DFT results

With r²SCAN, we obtain for Ag₇AuAl₆ (Amm2, No. 38) (remark: doubtful: the cell and its end members may not have kept one structure) an excess enthalpy over a mechanical mixture of I4/mmm Au₄Al₃ and I4/mmm Ag₄Al₃ of 1.637 meV atom⁻¹.